At the DD-PBE0 on HSE06 geometries level, Y on Ge's site in rutile GeO2 in P42/mnm (charge 0, spin 1/2, about Cs symmetry, nucleus: Ge with 6 O at 1.79 to 1.93 Å, 1.93 Å from the atom with the most spin) shows a ⁷³Ge quadrupolar coupling constant of 29.6 MHz and a N↑ − N↓ in the atom's Voronoi cell of -0.008 electrons.